| formula | system | method | remark | IR intensity per cell from the dynamic dipole normal to the surface [km/mol] |
|---|---|---|---|---|
| low-cristobalite SiO$_2$(101) (single-silanol coverage: 4.9 nm⁻²) | band of the bend of CH bonded to two C and Hf (the 5th highest in wavenumber of 6 such; 4 modes per cell) at the reacting site after the step O-H* + HfCp2Me2 → O-Hf(C5H5)2Me* + CH4, supercell cross-section 1.6 nm² | PBEsol | not checked against measurements; the product may have lower forms | 53 |
| otherwise H-covered Si(001)-2×1 | band of the antisymmetric deformation of GeH3 bonded to Ge (2 modes per cell) at the reacting site after the step Ge2H6(g) → Ge2H5* + H* (at the two atoms of one dimer (bare Si and bare Si)), 2.4 nm² cell | rev-vdW-DF2 | not checked against measurements; the product may have lower forms | 19 |